Computed values

| crystal | symmetry | system | functional | remark | result |
|---|---|---|---|---|---|
| hafnium zirconium oxide HfZrO4 | No. 7 | magnesium–yttrium complex (Mg_Hf–Y_Hf), polar orthorhombic phase, Hf and Zr in alternate (001) planes, charge 0, spin 1/2, about C1 symmetry, nucleus: O with 2 Zr at 2.03 to 2.06 Å and 1 Y at 2.25 Å, 2.66 Å from the atom with the most spin | HSE06 | a lower, rearranged state exists | isotropic hyperfine parameter a for ¹⁷O -5.48 MHz; anisotropic ¹⁷O hyperfine coupling constant b (A∥ = a + 2b) -4.63 MHz; ¹⁷O quadrupole coupling constant 1.07 MHz; EFG asymmetry parameter η 0.35; local spin population from Voronoi analysis 0.025 electrons; Ns↑ − Ns↓ in the atom's PAW sphere 0.001 electrons |
| theta-Al2O3 | - | nitrogen–vacancy complex (N_O–V_O), charge 0, spin 1/2, on the O site with 3 Al at a mean 1.83 Å and the O site with 4 Al at a mean 1.93 Å, about Cs symmetry, nucleus: O with 3 Al at 1.75 to 1.87 Å, 3.41 Å from the atom with the most spin, mean of 2 alike | DD-PBE0 on HSE06 geometries | this charge is never the stable one | isotropic hyperfine parameter a for ¹⁷O -8.52 MHz; anisotropic ¹⁷O hyperfine coupling constant b (A∥ = a + 2b) -2.00 MHz; ¹⁷O quadrupole coupling constant 4.00 MHz; local spin population from Voronoi analysis 0.018 electrons |
| monoclinic ZrO2 | P21/c | Sc on Zr's site next to interstitial H, charge -1, spin 1/2, about C1 symmetry, nucleus: O with 4 Zr at 2.14 to 2.29 Å, 2.21 Å from the atom with the most spin | r²SCAN on HSE06 geometries | this charge is never the stable one; in a test radical the isotropic part was over 25% off the all-electron value | isotropic hyperfine parameter a for ¹⁷O -3.10 MHz; anisotropic ¹⁷O hyperfine coupling constant b (A∥ = a + 2b) -5.65 MHz |
| HfSiO4 | I41/amd | Y on Hf's site next to interstitial H, charge -1, spin 1/2, about C1 symmetry, nucleus: O with 1 Si at 1.62 Å, 1 Hf at 2.14 Å and 1 Y at 2.25 Å, 1.99 Å from the atom with the most spin | DD-PBE0 on HSE06 geometries | this charge is never the stable one | isotropic hyperfine parameter a for ¹⁷O -56.9 MHz; anisotropic ¹⁷O hyperfine coupling constant b (A∥ = a + 2b) -12.4 MHz; ¹⁷O quadrupole coupling constant -2.88 MHz; local spin population from Voronoi analysis 0.070 electrons |
| rutile TiO2 | No. 136 | iron dopant on a titanium site (Fe_Ti), charge -1, spin 5/2, about D2h symmetry, nucleus: O with 2 Ti at 1.90 to 1.91 Å and 1 Fe at 2.02 Å, 2.02 Å from the atom with the most spin, mean of 2 alike | DD-PBE0 on HSE06 geometries | - | isotropic hyperfine parameter a for ¹⁷O -11.8 MHz; anisotropic ¹⁷O hyperfine coupling constant b (A∥ = a + 2b) -1.63 MHz; ¹⁷O quadrupole coupling constant -2.04 MHz; local spin population from Voronoi analysis 0.080 electrons |
| low quartz (SiO2) | - | aluminum–potassium complex (Al_Si–K_i), charge +1, spin 1/2, about C1 symmetry, nucleus: O with 2 Si at 1.61 to 1.63 Å, 4.84 Å from the atom with the most spin | r²SCAN on HSE06 geometries | HSE06, which gave the structure, may spread the hole too far; in a test radical the isotropic part was over 25% off the all-electron value | isotropic hyperfine parameter a for ¹⁷O -9.05 MHz; anisotropic ¹⁷O hyperfine coupling constant b (A∥ = a + 2b) -3.99 MHz |
| ferroelectric orthorhombic HfO2 | - | lanthanum dopant on a hafnium site (La_Hf), charge +1, spin 1, about C1 symmetry, nucleus: O with 3 Hf at 2.13 to 2.24 Å and 1 O at 2.29 Å, with the most spin | PBEsol on HSE06 geometries | a lower, rearranged state exists; the defect's images may have set the spin's place; the electron may be partly the host's own | isotropic hyperfine parameter a for ¹⁷O -15.5 MHz; anisotropic ¹⁷O hyperfine coupling constant b (A∥ = a + 2b) -35.0 MHz; ¹⁷O quadrupole coupling constant -6.17 MHz; local spin population from Voronoi analysis 0.453 electrons |
| hexagonal La2O3 | P-3m1 | Hf on La's site next to Y on La's site, charge 0, spin 1/2, about C1 symmetry, nucleus: O with 1 Y at 2.22 Å and 3 La at 2.34 to 2.38 Å, 4.45 Å from the atom with the most spin, mean of 2 alike | DD-PBE0 on HSE06 geometries | - | isotropic hyperfine parameter a for ¹⁷O -3.05 MHz; anisotropic ¹⁷O hyperfine coupling constant b (A∥ = a + 2b) -3.80 MHz; ¹⁷O quadrupole coupling constant 0.69 MHz; local spin population from Voronoi analysis 0.065 electrons |
| MgO | Fm-3m | N on O's site next to Na on Mg's site, charge 0, spin 1, about C2v symmetry, nucleus: O with 5 Mg at 2.02 to 2.12 Å and 1 Na at 2.22 Å, 3.08 Å from the atom with the most spin, mean of 4 alike | HSE06 | - | isotropic hyperfine parameter a for ¹⁷O -1.56 MHz; anisotropic ¹⁷O hyperfine coupling constant b (A∥ = a + 2b) -2.22 MHz; ¹⁷O quadrupole coupling constant 1.11 MHz; EFG asymmetry parameter η 0.46; local spin population from Voronoi analysis 0.022 electrons; Ns↑ − Ns↓ in the atom's PAW sphere 0.001 electrons |
| monoclinic Ga2O3 | - | calcium–zinc complex (Ca_Ga–Zn_Ga), charge -1, spin 1/2, on the Ga site with 4 O at a mean 1.84 Å and the Ga site with 6 O at a mean 2.00 Å, about C1 symmetry, nucleus: O with 3 Ga at 1.87 to 2.00 Å, 2.5 Å from the atom with the most spin | HSE06 | - | isotropic hyperfine parameter a for ¹⁷O -34.1 MHz; anisotropic ¹⁷O hyperfine coupling constant b (A∥ = a + 2b) -22.1 MHz; ¹⁷O quadrupole coupling constant 3.50 MHz; EFG asymmetry parameter η 0.02; local spin population from Voronoi analysis 0.126 electrons; Ns↑ − Ns↓ in the atom's PAW sphere 0.005 electrons |
| tetragonal TiSrO3 | - | sodium–scandium complex (Na_Sr–Sc_Ti), charge -1, spin 1/2, about C1 symmetry, nucleus: O with 2 Ti at 1.90 to 2.08 Å and 2 Sr at 2.64 to 2.67 Å, 2.6 Å from the atom with the most spin | DD-PBE0 on HSE06 geometries | this charge is never the stable one; some of the distortion may be the host's own | isotropic hyperfine parameter a for ¹⁷O -14.3 MHz; anisotropic ¹⁷O hyperfine coupling constant b (A∥ = a + 2b) -20.2 MHz; ¹⁷O quadrupole coupling constant -2.31 MHz; local spin population from Voronoi analysis 0.123 electrons |
| zinc oxide ZnO | - | tellurium dopant on an oxygen site (Te_O), charge +1, spin 1/2, about C1 symmetry, nucleus: O with 4 Zn at 1.94 to 1.99 Å, 3.25 Å from the atom with the most spin | DD-PBE0 on HSE06 geometries | - | isotropic hyperfine parameter a for ¹⁷O -11.3 MHz; anisotropic ¹⁷O hyperfine coupling constant b (A∥ = a + 2b) -6.87 MHz; ¹⁷O quadrupole coupling constant -1.67 MHz; local spin population from Voronoi analysis 0.040 electrons |
| indium gallium zinc oxide InGaZnO4 | No. 10 | lithium–tin complex (Li_Zn–Sn_Ga), Ga and Zn ordered in rows, charge +1, spin 1/2, about C1 symmetry, nucleus: O with 2 Ga at 1.91 to 2.12 Å and 2 Zn at 1.97 to 2.01 Å, 2.69 Å from the atom with the most spin | HSE06 | - | isotropic hyperfine parameter a for ¹⁷O -6.67 MHz; anisotropic ¹⁷O hyperfine coupling constant b (A∥ = a + 2b) -7.34 MHz; ¹⁷O quadrupole coupling constant -2.09 MHz; EFG asymmetry parameter η 0.88; local spin population from Voronoi analysis 0.039 electrons; Ns↑ − Ns↓ in the atom's PAW sphere 0.001 electrons |
| cubic Y2O3 | - | hafnium–hydrogen complex (Hf_Y–H_i), charge +1, spin 1/2, on the Y site with 6 O at a mean 2.28 Å, about C1 symmetry, nucleus: O with 4 Y at 2.26 to 2.33 Å and 1 H at 2.42 Å, 2.42 Å from the atom with the most spin | DD-PBE0 on HSE06 geometries | this charge is never the stable one | isotropic hyperfine parameter a for ¹⁷O -21.1 MHz; anisotropic ¹⁷O hyperfine coupling constant b (A∥ = a + 2b) -13.7 MHz; ¹⁷O quadrupole coupling constant -1.26 MHz; local spin population from Voronoi analysis 0.079 electrons |
| rutile SnO2 | No. 136 | nickel dopant on a tin site (Ni_Sn), charge +1, spin 1/2, about C2v symmetry, nucleus: O with 1 Ni at 1.91 Å and 2 Sn at 2.09 to 2.11 Å, 2.66 Å from the atom with the most spin, mean of 4 alike | HSE06 | - | isotropic hyperfine parameter a for ¹⁷O -2.84 MHz; anisotropic ¹⁷O hyperfine coupling constant b (A∥ = a + 2b) -4.94 MHz; ¹⁷O quadrupole coupling constant 8.89 MHz; EFG asymmetry parameter η 0.79; local spin population from Voronoi analysis 0.022 electrons; Ns↑ − Ns↓ in the atom's PAW sphere 0.001 electrons |